near-interfacial interstitial H in a stack of nitrided SiO₂ on the polar faces of 4H-SiC, d = 0.2 Å into a-SiO₂ from interface #2, 4H-SiC(000-1) (C face)/SiO₂ (nitrided), CN = 1 (to N) for q = +1, CN = 1 (to C) for q = -1; HSE (remark: one site in one model; a metastable level; includes a wider rearrangement of the stack; its rebonding leaves an atom further out short of a bond; this method missed its lab check); thermodynamic charge-state transition energy (0/-1) measured from the valence band top of amorphous SiO₂ 3.77 eV; energy from the 0/-1 transition level up to the amorphous SiO₂ CBM 3.71 eV
interstitial H near the interface of SiO2 on relaxed Si0.5Ge0.5(001), 0.3 Å into the Si0.5Ge0.5 from interface 1, bonded to 2 Si at charge +1, bonded to 1 Si at charge -1; HSE (remark: one site in one model; a metastable level; this method missed its lab check); thermodynamic charge-state transition energy (0/-1) measured from the valence band top of amorphous SiO₂ 4.64 eV; energy from the 0/-1 transition level up to the amorphous SiO₂ CBM 2.84 eV